Cu_Mg (12-fold site) in magnesium silicide in Pnma, No. 62 (1 in every 16 substituted) was studied in GGA-PBEsol, where its DOS within ~0.4 eV of EF equals 0.257 states/eV per atom. Within r²SCAN, CaAl2Se2Te2 in Cccm, No. 66 is found to have an E_f of -1.1 eV/atom. Within r²SCAN, Fe_Ir in Mg3TaIr4 in P4/mmm, No. 123 (1 in every 16 substituted) is found to have a DOS within ~0.4 eV of EF of 0.286 states/eV per atom, a spin polarization near the Fermi level of -16.08 %, a total magnetic moment per cell of 1.757 μB and a largest on-site spin moment of 2.301 μB. Se substituting for S in MgZn3STe3 in Amm2 (1 in 4) was studied in PET-OMAD-S (machine-learned potential), where its substitution energy equals 0.0 eV. Sb substituting for Ta (4-fold site) in Ta5Si3 in Fmmm (1 in 20) was studied in MS0, where its DOS within ~0.4 eV of EF equals 0.397 states/eV per atom. Y substituting for Bi in rhombohedral Bi in R-3m (1 in 32) was studied in r²SCAN, where its substitution energy equals -1.0 eV. A neutral B interstitial in MnCo2Ga4 in P4/mmm (28-atom cell) was studied in r²SCAN+rVV10, where its DOS within ~0.4 eV of EF equals 0.455 states/eV per atom and its largest on-site spin moment equals 3.223 μB. Within SevenNet-0 (machine-learned potential), Zr3NbBi in C2/m, No. 12 (remark: doubtful: it relaxed to a cell whose proportions differ from the given one's by over 8%) is found to have an E_f of -0.1 eV/atom. The (010) face of Rb2AgNbS4 in Fddd, No. 70 (13.5 Å thick film) was studied in HISS+SOC, where its electron affinity χ equals 2.7 eV. Within PET-OMAD-S (machine-learned potential), BaAu3Si in R3m, No. 160 is found to have a lowest zone-center optical phonon frequency (negative if imaginary) of 30.54 cm^-1. Within r²SCAN+SOC, As_Sn (8-fold site) in BaPtSn3 in I4mm, No. 107 (1 in every 15 substituted) is found to have a DOS within ~0.4 eV of EF of 0.323 states/eV per atom. A neutral Na vacancy in NaTlO2 in P63/mmc (32-atom cell) was studied in r²SCAN, where its total magnetic moment per cell equals 1 μB and its largest on-site spin moment equals 0.102 μB. Within r²SCAN, a neutral Cu vacancy in Y2Ir4CuP3 in P-4m2 (40-atom cell, from the pure elements) is found to have an E_f of -0.5 eV. Within HSE, Au_Zn in Ag2ZnSiO4 in Pc, No. 7 (1 in every 4 substituted) is found to have a calculated widest band gap in the vicinity of the Fermi level of 1.169 eV, a calculated energy gap between occupied and unoccupied states of 1.169 eV, a total magnetic moment per cell of 1 μB and a largest on-site spin moment of 0.333 μB. Within HSEsol, a (110)-oriented slab of Sc2CoGa (t ≈ 9 Å, outermost Ga atoms replaced with Cu) is found to have a calculated Eg of 0.0 eV. Na2ScAgF6 in R3, No. 146 was studied in HSE, where its calculated widest band gap in the vicinity of the Fermi level equals 5.234 eV and its calculated energy gap between occupied and unoccupied states equals 5.234 eV. The (101) face of Hf2Ru in P4/mmm, No. 123 (12.3 Å thick film) was studied in r²SCAN, where its E_surf equals 2.4 J/m^2. Within PBEsol+DMFT, a neutral N vacancy (site 1 of 2) in Ti8CN4 in R-3m (26-atom cell) is found to have a highest long-lived on-site d-electron moment in the paramagnetic (PM) phase of 0.142 μB and an instantaneous d-shell moment (maximum over sites) of 1.560 μB. Within r²SCAN+D3(BJ), neutral Se_Te (site 2 of 2) in Pt5S5Se3Te2 in P3m1, No. 156 (simulation box of 45 atoms) is found to have a maximum change in position of a host atom of 0.085 Å. Within HSE, Sb substituting for N (site 2 of 2) in orthorhombic ZnSiN2 in Pna21 (1 in 16) is found to have a calculated widest band gap in the vicinity of the Fermi level of 2.652 eV and a calculated energy gap between occupied and unoccupied states of 2.652 eV. The (11-20) face of lithium hexafluorozirconate in P-31m, No. 162 (7.5 Å thick film) was studied in GGA-PBEsol, where its calculated Eg equals 4.2 eV. Sn_Ga (site 1 of 2) in Ga4Al3P7 in Imm2, No. 44 (1 in every 8 substituted) was studied in r²SCAN, where its length of lattice vector a equals 3.885 Å, its unit cell dimension b equals 27.16 Å, its lattice parameter c equals 5.506 Å, its average nearest-neighbor distance at the 4-coordinate dopant site equals 2.551 Å and its ΔV_atom/V_atom equals 1.761 %. W2Fe3Si in P6_3/mmc, No. 194 was studied in GGA-PBEsol, where its elastic constant C13 equals 177.3 GPa, its elastic constant C33 equals 407.3 GPa, its elastic constant C44 equals 127.7 GPa, its largest on-site spin moment equals 1.339 μB, its Poisson's ratio (Voigt–Reuss–Hill average) equals 0.291 and its polycrystalline P-wave velocity equals 5.993 km/s. Within PET-OMAD-S (machine-learned potential), the (110) face of Pd4CuAl3 in P4/mmm, No. 123 (8.6 Å thick film) is found to have an E_surf of 1.3 J/m^2. HfZrCN in P3m1, No. 156 was studied in HSE, where its DOS within ~0.4 eV of EF equals 0.189 states/eV per atom. Within GGA-PBEsol, neutral v_Sn in Y2MnSnO6 in R3, No. 146 (simulation box of 40 atoms) (remark: doubtful) is found to have a calculated widest band gap in the vicinity of the Fermi level of 0.535 eV. Within HSE, the (100) face of In3GaAl2N6 in C2, No. 5 (5.0 Å thick film) is found to have a calculated Eg of 1.7 eV. HfTi3Se8 in P1, No. 1 was studied in SevenNet-l3i5+D3(BJ) (machine-learned potential), where its volume equals 20 Å³ per atom. Within r²SCAN, Ti3Se in P1 is found to have a length of lattice vector a of 5.025 Å, a unit cell dimension b of 7.615 Å and a lattice parameter c of 7.616 Å. Sb_Nb (site 1 of 2) in Nb3S4 in P-3m1, No. 164 (1 in every 12 substituted) was studied in rVV10, where its DOS within ~0.4 eV of EF equals 0.407 states/eV per atom. A sheet of CrSeBr in P3m1 (1 layer) was studied in HSEsol, where its net magnetic moment μ equals 1.0 μB/atom. The (0001) face of scandium(III) telluride in R-3c, No. 167 (9.9 Å thick film) was studied in r²SCAN, where its ionisation energy equals 5.8 eV.